Crystal; Space group; Case; Functional; Surface formation energy [J m-2]
RuP3; P-1; (001) surface, 3.6 Å film; PET-MAD-S 1.6+D3(BJ) (machine-learned potential); 1.6